Computed values

* (100)-oriented silicon with 13.5 × 10¹⁴ fluorine atoms/cm² added to its bare p(2×2) asymmetric-dimer surface, one impact of a neutral 25 eV H atom, along the surface normal, aiming point 0.1 Å from the uppermost Si atom, trajectory missing F 0.8 Å above the top by 1.30 Å and F 0.6 Å above the top by 1.50 Å, 0 K slab, at the instant of maximum force on the projectile: r2SCAN+rVV10 on r2SCAN geometries (remark: not checked against measurements; the pseudopotentials make the closest collision's repulsion too low; one trajectory, not a mean) potential energy relative to the slab at rest and the projectile at infinity 24.20 eV